Calculated properties

PET-OMat-S (machine-learned potential) gives NiCu2Al6 [P-3m1] a volume of 16 Å³ per atom.